DFT results

Calculations on an aluminum-for-tin substitution (site 1 of 2) in MgPbSnS₃ (space group P3m1, trigonal) (1 in 8) with MACE-MPA-0 (machine-learned potential) yield a substitution energy of -0.74 eV.

Calculations on the (110) surface of MnNi₂Ga₃ (space group P4/mmm, tetragonal) (5.8 Å film) with DFT (r2SCAN) (remark: doubtful) yield a spin polarisation near the Fermi level of -24.63 %.

Calculations on Cu₃AgHg₂Si₂S₈ (space group P1, triclinic) with DFT-PBEsol yield an energy of mixing from Cu2HgSiS4 and Ag2HgSiS4 in the Pmn21 structure of 4.818 meV/atom.

With DFT (r2SCAN), we obtain for Zn₁₂Sb₅As₃O₂₄ (space group P1, triclinic) a longitudinal speed of sound in a polycrystal of 3.382 km/s, a transverse speed of sound in a polycrystal of 1.913 km/s and an elastic Debye temperature of 251.3 K.

Calculations on a neutral germanium monovacancy in Ba₂ZrGeO₆ (space group Fm-3m, cubic) (40-atom cell) with DFT-PBEsol (remark: doubtful: the moment doesn't fit the electron count, so bands are partly filled on this k-mesh) yield a calculated widest gap near the Fermi level of 3.383 eV and a calculated gap between filled and empty levels of 0.000 eV.

Calculations on Mn₂Al₅Ga (space group Pnnm, orthorhombic) with MACE-MPA-0 (machine-learned potential) yield a bulk modulus of 94 GPa.

Calculations on a neutral antimony monovacancy (4-fold site) in Ba₂Pd₄SnSb₃ (space group P-4m2, tetragonal) (30-atom cell, from the pure elements) with hybrid DFT (HSE06) (remark: doubtful: it includes the strain energy of another functional's geometry) yield a formation energy of 1.96 eV.

With DFT (r2SCAN), we obtain for Cd₂MnNbO₆ (space group C2, monoclinic) (remark: not the ground state; doubtful) a hole mass (harmonic mean over directions) of 1.338 m_e.